{"formula": "interstitial O near the interfaces of SiO2 on 4H-SiC(0001) and (000-1)", "case": "SiO2/4H-SiC(000-1) C-face interface 2, 0.6 Å into the amorphous SiO2, neighbours 2 Si at q = 0 and 2 Si at q = -2", "xc": "HISS", "remark": "one site in one model; shallow levels aren't counted; includes a wider rearrangement of the stack; its rebonding leaves an atom further out short of a bond; the defect moves or rebonds away from this site", "stable charge state q at E_F = E_V (4H-SiC) [e]": 0.00, "q(E_F = E_C), 4H-SiC [e]": -2}